DFT results

Compound, System, Functional, Remark, Result
amorphous ternary oxide containing indium and zinc in a mole ratio of 5 to 1, "O atom (bonded to 3 In; 3.08 Å from the defect) at an O vacancy (charge 0; the missing O was bonded to 2 In and 2 Zn; nearest metals In at 1.6 Å, Zn at 1.9 Å, In at 2.2 Å, Zn at 2.7 Å and In at 3.8 Å)", LAK on r2SCAN geometries, such values missed their lab check; a learned potential made the glass; it may ionize in a larger cell, quadrupole coupling C_Q of ¹⁷O 4.42 MHz
amorphous Ga2O3, "O atom (bonded to 3 Ga; 3.05 Å from the defect) at interstitial H (charge +1; as a hydroxyl; nearest metals Ga at 2.4 Å, Ga at 2.5 Å, Ga at 3.0 Å, Ga at 3.1 Å and Ga at 3.2 Å)", HSE06 on r2SCAN geometries, such values missed their lab check; a learned potential made the glass, quadrupole coupling C_Q of ¹⁷O 6.13 MHz
a-In–Ga–Zn–O with cation ratio In:Ga:Zn = 10:1:1, "O atom (bonded to 4 In at 2.08 to 2.22 Å), non-defective cell, melt-quench realization 5", r2SCAN, such values missed their lab check; a learned potential made the glass, quadrupole coupling C_Q of ¹⁷O -1.75 MHz; field-gradient asymmetry η 0.74
a-In–Ga–Zn–O with cation ratio In:Ga:Zn = 2:3:1, "O atom (bonded to 1 In and 2 Zn; 3.14 Å from the defect) at an O vacancy (charge +2; the missing O was bonded to 2 In and 1 Ga; nearest metals In at 2.1 Å, In at 2.4 Å, Ga at 2.8 Å, Ga at 3.1 Å and Zn at 3.3 Å)", LAK on r2SCAN geometries, "such values missed their lab check; a learned potential made the glass; includes a lasting rearrangement of the glass; the sign means little, as η is near 1", quadrupole coupling C_Q of ¹⁷O -4.86 MHz
a-In–Ga–Zn–O with cation ratio In:Ga:Zn = 2:1:3, "O atom (bonded to 2 In, 1 Ga and 1 Zn; to 1 In, 1 Ga and 1 Zn without the defect; 2.33 Å from the defect) at an O vacancy with one H 2.2 Å away (charge -1; as H on metal; the missing O was bonded to 1 Ga and 2 Zn; the metals nearest to the vacant site are In at 1.6 Å, In at 1.8 Å, Ga at 2.5 Å, Zn at 2.6 Å and Zn at 3.2 Å)", r2SCAN, "such values missed their lab check; a learned potential made the glass; the structure isn't a minimum in HSE06; metals trap two of the electrons, and in HSE06 such forms are almost never as stable as charge +1; includes a lasting rearrangement of the glass", quadrupole coupling C_Q of ¹⁷O 2.15 MHz; field-gradient asymmetry η 0.15
a-In–Ga–Zn–O with cation ratio In:Ga:Zn = 1:1:2, "O atom (bonded to 2 In and 1 Ga; to 2 In, 1 Ga and 1 Zn without the defect; 2.61 Å from the defect) at an O vacancy holding one H (charge -1; as H on metal; the missing O was bonded to 1 In, 1 Ga and 2 Zn; nearest metals In at 2.0 Å, Zn at 2.0 Å, Zn at 2.1 Å, Ga at 2.2 Å and Zn at 3.4 Å)", HSE06 on r2SCAN geometries, "such values missed their lab check; a learned potential made the glass; metals trap two of the electrons, and in HSE06 such forms are almost never as stable as charge +1", quadrupole coupling C_Q of ¹⁷O 4.41 MHz
a-In–Ga–Zn–O with cation ratio In:Ga:Zn = 3:2:1, "O atom (bonded to 1 In and 2 Ga; 2.93 Å from the defect) at an O vacancy (charge 0; the missing O was bonded to 1 In and 2 Ga; nearest metals Ga at 1.5 Å, Ga at 1.7 Å, In at 2.7 Å, Ga at 3.3 Å and Zn at 3.6 Å)", r2SCAN, such values missed their lab check; a learned potential made the glass, quadrupole coupling C_Q of ¹⁷O 6.00 MHz; field-gradient asymmetry η 0.35
amorphous InGaZnO4 generated with a cooling rate of 3 K/ps, "O atom (bonded to 1 In, 2 Ga and 1 Zn; 3.28 Å from the defect) at an O vacancy with one H 2.2 Å away (charge -1; as H on metal; the missing O was bonded to 2 Ga and 1 Zn; the metals nearest to the vacant site are Ga at 1.6 Å, Ga at 1.6 Å, Zn at 2.1 Å, Ga at 3.2 Å and Zn at 3.4 Å)", HSE06 on r2SCAN geometries, "such values missed their lab check; a learned potential made the glass; metals trap two of the electrons, and in HSE06 such forms are almost never as stable as charge +1", quadrupole coupling C_Q of ¹⁷O 3.67 MHz
amorphous ternary oxide containing gallium and zinc in a mole ratio of 1 to 2, "O atom (neighbours Ga at 1.83 Å (which has 4 O), Ga at 1.95 Å (5 O), Zn at 2.14 Å (4 O), Zn at 2.37 Å (5 O); 2.97 Å from the defect) at an O vacancy (charge +2; the missing O was bonded to 2 Ga and 1 Zn; nearest metals Zn at 2.8 Å, Ga at 2.9 Å, Ga at 3.0 Å, Zn at 3.0 Å and Ga at 3.3 Å)", r2SCAN, "such values missed their lab check; a learned potential made the glass; includes a lasting rearrangement of the glass; the sign means little, as η is near 1", quadrupole coupling C_Q of ¹⁷O -3.19 MHz; field-gradient asymmetry η 0.95
a-In2O3, "O atom (bonded to 4 In; to 3 In without the defect; 2.81 Å from the defect) at two interstitial H from a split H2 (charge 0; as one H on metal and a hydroxyl; the metals nearest to either H are In at 1.7 Å, In at 2.7 Å, In at 2.8 Å, In at 2.9 Å and In at 3.2 Å)", LAK on r2SCAN geometries, "such values missed their lab check; a learned potential made the glass; includes a lasting rearrangement of the glass; the sign means little, as η is near 1", quadrupole coupling C_Q of ¹⁷O 2.68 MHz
a-In–Ga–Zn–O with cation ratio In:Ga:Zn = 1:2:1, "O atom (bonded to 2 Ga and 1 Zn; 3.44 Å from the defect) at interstitial H (charge -1; as a hydroxyl; nearest metals Zn at 2.5 Å, Zn at 2.5 Å, Ga at 2.6 Å, Ga at 2.6 Å and Ga at 2.9 Å)", LAK on r2SCAN geometries, "such values missed their lab check; a learned potential made the glass; metals trap two of the electrons, and in HSE06 such forms are almost never as stable as charge +1; includes a lasting rearrangement of the glass; the sign means little, as η is near 1", quadrupole coupling C_Q of ¹⁷O -4.29 MHz
amorphous ternary oxide containing indium and gallium in a mole ratio of 1 to 5, "O atom (bonded to 1 In and 2 Ga at 1.83 to 2.12 Å) (the lower in coupling of 2 such), non-defective cell, melt-quench realization 7", r2SCAN, such values missed their lab check; a learned potential made the glass, quadrupole coupling C_Q of ¹⁷O 5.17 MHz; field-gradient asymmetry η 0.41
amorphous ternary oxide containing gallium and zinc in a mole ratio of 5 to 1, "O atom (bonded to 2 Ga and 1 Zn; 3.29 Å from the defect) at interstitial H (charge +1; as a hydroxyl; nearest metals Ga at 2.4 Å, Ga at 2.4 Å, Ga at 2.6 Å, Zn at 2.7 Å and Zn at 3.1 Å)", LAK on r2SCAN geometries, such values missed their lab check; a learned potential made the glass, quadrupole coupling C_Q of ¹⁷O 3.98 MHz
amorphous Ga-Zn oxide (Ga:Zn = 2:1), "O atom (bonded to 3 Ga; 3.20 Å from the defect) at interstitial H (charge -1; as H on metal; nearest metals Ga at 1.6 Å, Zn at 1.9 Å, Ga at 3.0 Å, Ga at 3.3 Å and Ga at 3.6 Å)", HSE06 on r2SCAN geometries, such values missed their lab check; a learned potential made the glass; usually not the lowest form at this charge; includes a lasting rearrangement of the glass, quadrupole coupling C_Q of ¹⁷O 5.62 MHz
a-In–Ga–Zn–O with cation ratio In:Ga:Zn = 1:4:1, "O atom (bonded to 1 In and 2 Ga; 3.49 Å from the defect) at an O vacancy (charge 0; the missing O was bonded to 3 Ga; nearest metals Ga at 1.4 Å, Ga at 1.7 Å, Ga at 2.4 Å, Ga at 3.5 Å and In at 3.6 Å)", r2SCAN, such values missed their lab check; a learned potential made the glass, quadrupole coupling C_Q of ¹⁷O 3.98 MHz; field-gradient asymmetry η 0.73
amorphous ternary oxide containing indium and gallium in a mole ratio of 1 to 2, "O atom (bonded to 2 In and 1 Ga; 3.76 Å from the defect) (the lower in coupling of 2 such) at interstitial H (charge +1; as a hydroxyl; nearest metals Ga at 2.2 Å, Ga at 2.4 Å, Ga at 2.5 Å, In at 2.9 Å and Ga at 3.3 Å)", r2SCAN, such values missed their lab check; a learned potential made the glass, quadrupole coupling C_Q of ¹⁷O 4.82 MHz; field-gradient asymmetry η 0.54
a-In–Ga–Zn–O with cation ratio In:Ga:Zn = 2:1:1, "O atom (bonded to 2 Ga and 1 Zn; 3.07 Å from the defect) at an O vacancy with one H 2.1 Å away (charge -1; as H on metal; the missing O was bonded to 2 In and 1 Ga; the metals nearest to the vacant site are Ga at 1.5 Å, In at 1.7 Å, In at 2.3 Å, Ga at 3.8 Å and In at 3.9 Å)", LAK on r2SCAN geometries, "such values missed their lab check; a learned potential made the glass; metals trap two of the electrons, and in HSE06 such forms are almost never as stable as charge +1; the sign means little, as η is near 1", quadrupole coupling C_Q of ¹⁷O 4.48 MHz
a-In–Ga–Zn–O with cation ratio In:Ga:Zn = 5:1:6, "O atom (bonded to 3 In; to 4 In without the defect; 3.79 Å from the defect) at interstitial H (charge +1; as a hydroxyl; nearest metals In at 2.6 Å, In at 2.6 Å, Zn at 2.7 Å, Zn at 2.7 Å and In at 3.0 Å)", r2SCAN, such values missed their lab check; a learned potential made the glass, quadrupole coupling C_Q of ¹⁷O 4.25 MHz; field-gradient asymmetry η 0.67
amorphous ternary oxide containing indium and zinc in a mole ratio of 1 to 3, "O atom (bonded to 2 In and 2 Zn; to 3 In and 1 Zn without the defect; 3.83 Å from the defect) at an O vacancy holding one H (charge -1; as H on metal; the missing O was bonded to 2 In and 1 Zn; nearest metals Zn at 1.9 Å, In at 2.1 Å, In at 2.2 Å, Zn at 2.6 Å and Zn at 2.9 Å)", HSE06 on r2SCAN geometries, "such values missed their lab check; a learned potential made the glass; it may ionize in a larger cell; metals trap two of the electrons, and in HSE06 such forms are almost never as stable as charge +1", quadrupole coupling C_Q of ¹⁷O 0.99 MHz
a-In–Ga–Zn–O with cation ratio In:Ga:Zn = 2:1:2, "O atom (bonded to 3 In; 2.56 Å from the defect) at interstitial H (charge -1; as H on metal; nearest metals Zn at 1.7 Å, Zn at 1.7 Å, In at 3.2 Å, In at 3.2 Å and Zn at 3.5 Å)", r2SCAN, such values missed their lab check; a learned potential made the glass; usually not the lowest form at this charge, quadrupole coupling C_Q of ¹⁷O 5.70 MHz; field-gradient asymmetry η 0.14
amorphous ternary oxide containing indium and gallium in a mole ratio of 2 to 1, "O atom (bonded to 2 In and 1 Ga; 3.08 Å from the defect) at an O vacancy (charge 0; the missing O was bonded to 2 In and 1 Ga; nearest metals Ga at 1.5 Å, In at 1.9 Å, In at 2.4 Å, In at 3.2 Å and Ga at 3.3 Å)", r2SCAN, such values missed their lab check; a learned potential made the glass, quadrupole coupling C_Q of ¹⁷O 3.75 MHz; field-gradient asymmetry η 0.39
a-In–Ga–Zn–O with cation ratio In:Ga:Zn = 1:3:6, "O atom (bonded to 3 Ga at 1.86 to 1.89 Å), non-defective cell, melt-quench realization 7", HSE06 on r2SCAN geometries, such values missed their lab check; a learned potential made the glass, quadrupole coupling C_Q of ¹⁷O 5.77 MHz
amorphous ternary oxide containing indium and zinc in a mole ratio of 1 to 5, "O atom (bonded to 4 Zn; 3.74 Å from the defect) at interstitial H (charge +1; as a hydroxyl; nearest metals Zn at 2.3 Å, Zn at 2.4 Å, Zn at 2.5 Å, Zn at 2.6 Å and Zn at 3.1 Å)", LAK on r2SCAN geometries, such values missed their lab check; a learned potential made the glass, quadrupole coupling C_Q of ¹⁷O -3.28 MHz
amorphous ternary oxide containing indium and zinc in a mole ratio of 2 to 1, "O atom (bonded to 4 In; 3.39 Å from the defect) at an O vacancy (charge +2; the missing O was bonded to 3 In and 1 Zn; nearest metals In at 2.0 Å, Zn at 2.4 Å, In at 2.5 Å, In at 2.6 Å and Zn at 3.2 Å)", r2SCAN, "such values missed their lab check; a learned potential made the glass; the sign means little, as η is near 1", quadrupole coupling C_Q of ¹⁷O 1.86 MHz; field-gradient asymmetry η 0.93